First-principles data

C6H10ClNO2 [P-1] / r²SCAN+D3(BJ) / E_form -0.40 eV/atom
SrHOI [C2/m] / DFT (PBEsol) / E_form -1.98 eV/atom
Rb3SbO4 [Imm2] / PBEsol+D3 (remark: doubtful: it includes the strain energy of another functional's geometry) / E_form -1.58 eV/atom
TiTa4Mn5 [P4/mmm] / PET-OMat-S (machine-learned potential) / E_form -0.30 eV/atom
TaCoGa2 [Cmcm] / HSE06 hybrid DFT / E_form -0.11 eV/atom
HfMoS2Te2 [P3m1] / r²SCAN+D3(BJ) / E_form -0.86 eV/atom
TiZrPtS6 [P3m1] / rev-vdW-DF2 / E_form -1.20 eV/atom
C7H5NTe5 [P-1] / DFT-LDA (remark: doubtful: it includes the strain energy of another functional's geometry) / E_form 0.34 eV/atom